{"compound": "Ga₂InN₃", "space_group": "I4̄m2, tetragonal", "system": "-2% biaxial strain in the (001) plane", "method": "CHGNet 0.3.0 (machine-learned potential)", "strain energy E_s [meV per atom]": 3.843, "average in-plane normal stress (+ tensile, − compressive) [GPa]": -2.448}
{"compound": "CaY2CrO6", "space_group": "R-3", "system": "-3% biaxial strain in the (0001) plane, other dimensions held", "method": "PET-OMat-S (machine-learned potential)", "strain energy E_s [meV per atom]": 26.78, "average in-plane normal stress (+ tensile, − compressive) [GPa]": -11.65}
{"compound": "2H-Si₀.₅Ge₀.₅", "system": "+3% biaxial strain in the (0001) plane, other dimensions held", "method": "LDA", "strain energy E_s [meV per atom]": 23.80, "average in-plane normal stress (+ tensile, − compressive) [GPa]": 5.610}
{"compound": "ordered Hf₀.₄Zr₀.₆O₂", "space_group": "R3̄m, rhombohedral", "system": "-3% uniaxial strain along [0001]", "method": "PET-MAD-S 1.6 (machine-learned potential)", "strain energy E_s [meV per atom]": 7.197, "σ_uniaxial (tensile > 0) [GPa]": -7.129}
{"compound": "ReMoO6", "space_group": "P6/mmm", "system": "+1% biaxial strain in the (10-10) plane", "method": "PET-MAD-S 1.6 (machine-learned potential)", "strain energy E_s [meV per atom]": 3.870, "average in-plane normal stress (+ tensile, − compressive) [GPa]": 4.196}
{"compound": "PbBe2Ge2", "space_group": "P4/nmm", "system": "+4.5% uniaxial strain along [100]", "method": "PBEsol", "strain energy E_s [meV per atom]": 4.738, "σ_uniaxial (tensile > 0) [GPa]": 2.182}
{"compound": "K2AgVSe4", "space_group": "Fddd", "system": "-3% biaxial strain in the (001) plane", "method": "SevenNet-0 (machine-learned potential)", "strain energy E_s [meV per atom]": 5.522, "average in-plane normal stress (+ tensile, − compressive) [GPa]": -1.034}
{"compound": "D019 trititanium aluminide", "system": "-0.5% uniaxial strain along [0001]", "method": "PBEsol", "strain energy E_s [meV per atom]": 0.307, "σ_uniaxial (tensile > 0) [GPa]": -0.882}
{"compound": "ZnCuMg", "space_group": "Imma, orthorhombic", "system": "+1% uniaxial strain along [100]", "method": "PBEsol", "remark": "doubtful", "strain energy E_s [meV per atom]": 0.650}
{"compound": "IrCS₄", "space_group": "P2₁/c, monoclinic", "system": "+1.5% uniaxial strain along [100]", "method": "PET-MAD-S 1.6 (machine-learned potential)", "strain energy E_s [meV per atom]": 1.391, "σ_uniaxial (tensile > 0) [GPa]": 1.658}
{"compound": "SnHfCl₈", "space_group": "P2, monoclinic", "system": "-4.5% uniaxial strain along [100]", "method": "PBE+D3(BJ)", "strain energy E_s [meV per atom]": 6.267, "σ_uniaxial (tensile > 0) [GPa]": -1.476}
{"compound": "MgCdW2O6", "space_group": "Pmn21", "system": "-3.6% biaxial strain in the (010) plane, other dimensions held", "method": "PET-OMAD-S (machine-learned potential)", "strain energy E_s [meV per atom]": 42.09, "average in-plane normal stress (+ tensile, − compressive) [GPa]": -18.22}
{"compound": "strontium nitride chloride", "space_group": "R3̄m, rhombohedral", "system": "-4.5% biaxial strain in the (0001) plane, other dimensions held", "method": "PBE", "strain energy E_s [meV per atom]": 41.18, "average in-plane normal stress (+ tensile, − compressive) [GPa]": -6.632}
{"compound": "germanium monosulfide", "system": "freestanding sheet, -3% biaxial strain in its plane", "method": "MACE-MPA-0 (machine-learned potential)", "strain energy E_s [meV per atom]": 12.77, "mean in-plane stress (σ_xx + σ_yy)/2 (negative in compression) [N/m]": -1.845}
{"compound": "ordered In₀.₆₂₅Ga₀.₃₇₅Te₀.₃₇₅Se₀.₆₂₅", "space_group": "Cm, monoclinic", "system": "-3% uniaxial strain along [010]", "method": "SevenNet-l3i5+D3(BJ) (machine-learned potential)", "strain energy E_s [meV per atom]": 3.386, "σ_uniaxial (tensile > 0) [GPa]": -1.199}
{"compound": "W₃Ge₂Si₄", "space_group": "Cm, monoclinic", "system": "+2.25% biaxial strain in the (100) plane", "method": "LDA", "strain energy E_s [meV per atom]": 21.41, "average in-plane normal stress (+ tensile, − compressive) [GPa]": 11.19}
{"compound": "InPdLi₂", "space_group": "F4̄3m, cubic", "system": "-1% uniaxial strain along [111]", "method": "PBEsol", "remark": "doubtful: it includes the strain energy of another functional's geometry", "strain energy E_s [meV per atom]": -0.981}
{"compound": "ordered CuIn₀.₅Ga₀.₅Se₂", "space_group": "I4̄2m, tetragonal", "system": "+2.25% uniaxial strain along [001], other dimensions held", "method": "SevenNet-l3i5 (machine-learned potential)", "strain energy E_s [meV per atom]": 2.776, "σ_uniaxial (tensile > 0) [GPa]": 1.651}
{"compound": "MgCaO2", "space_group": "R-3m", "system": "+2% biaxial strain in the (11-20) plane", "method": "rigid-ion Morse (force field)", "strain energy E_s [meV per atom]": 6.424, "average in-plane normal stress (+ tensile, − compressive) [GPa]": 4.369}
{"compound": "ordered Ta₀.₅Nb₀.₅N", "space_group": "P3m1, trigonal", "system": "-2% uniaxial strain along [11-20]", "method": "PET-MAD-S 1.6 (machine-learned potential)", "strain energy E_s [meV per atom]": 5.824, "σ_uniaxial (tensile > 0) [GPa]": -9.015}
{"compound": "MgZnO2", "space_group": "C2/m", "system": "+3% uniaxial strain along [010], other dimensions held", "method": "rigid-ion Morse (force field)", "strain energy E_s [meV per atom]": 7.848, "σ_uniaxial (tensile > 0) [GPa]": 8.700}
{"compound": "3C-silicon carbide", "space_group": "F4̄3m, cubic", "system": "-3% biaxial strain in the (111) plane", "method": "PET-OMAD-S (machine-learned potential)", "strain energy E_s [meV per atom]": 34.55, "average in-plane normal stress (+ tensile, − compressive) [GPa]": -18.83}
{"compound": "ordered PtGe₀.₂₅Si₀.₇₅", "space_group": "Pmc2₁, orthorhombic", "system": "-1% uniaxial strain along [010]", "method": "r2SCAN", "strain energy E_s [meV per atom]": 1.036, "σ_uniaxial (tensile > 0) [GPa]": -1.887}
{"compound": "Al₄Ga₂AsPSb₄", "space_group": "P3m1, trigonal", "system": "-2.4% biaxial strain in the (0001) plane", "method": "PBEsol", "remark": "doubtful: it includes the strain energy of another functional's geometry", "strain energy E_s [meV per atom]": -0.280}
{"compound": "ordered In₀.₂₅Ga₀.₇₅Te₀.₃₇₅Se₀.₆₂₅", "space_group": "P3m1, trigonal", "system": "+2.4% shear strain between [1-100] and [0001]", "method": "r2SCAN+D3(BJ)", "strain energy E_s [meV per atom]": 0.435, "shear stress component [GPa]": 0.199}
{"compound": "W4SSe7", "space_group": "Cm", "system": "+3% uniaxial strain along [100], other dimensions held", "method": "PBE+D3(BJ)", "strain energy E_s [meV per atom]": 2.846, "σ_uniaxial (tensile > 0) [GPa]": 1.491}
{"compound": "ordered In₀.₆Ga₀.₄P₀.₂As₀.₈", "space_group": "Imm2, orthorhombic", "system": "+6.75% shear strain between [001] and [010]", "method": "PBE", "strain energy E_s [meV per atom]": 14.54, "shear stress component [GPa]": 2.587}
{"compound": "Al₃AsSb₂", "space_group": "P3m1, trigonal", "system": "+3% biaxial strain in the (11-20) plane", "method": "LDA", "strain energy E_s [meV per atom]": 18.39, "average in-plane normal stress (+ tensile, − compressive) [GPa]": 3.609}
{"compound": "Co₂Fe₃O₅", "space_group": "R3̄m, rhombohedral", "system": "-1% uniaxial strain along [0001]", "method": "PET-OMat-S (machine-learned potential)", "remark": "doubtful: it relaxed to a cell whose proportions differ from the given one's by over 8%", "strain energy E_s [meV per atom]": 0.436, "σ_uniaxial (tensile > 0) [GPa]": -1.421}
{"compound": "Sb₃O₇F", "space_group": "Cmmm, orthorhombic", "system": "+2% biaxial strain in the (010) plane, other dimensions held", "method": "PET-OMat-S (machine-learned potential)", "strain energy E_s [meV per atom]": 13.44, "average in-plane normal stress (+ tensile, − compressive) [GPa]": 8.174}
{"compound": "rutile tin dioxide", "space_group": "P4₂/mnm, tetragonal", "system": "-3% uniaxial strain along [001]", "method": "LDA", "strain energy E_s [meV per atom]": 11.61, "σ_uniaxial (tensile > 0) [GPa]": -10.74}
{"compound": "rock-salt tin telluride", "system": "+2% biaxial strain in the (110) plane, other dimensions held", "method": "revPBE", "strain energy E_s [meV per atom]": 7.339, "average in-plane normal stress (+ tensile, − compressive) [GPa]": 1.674}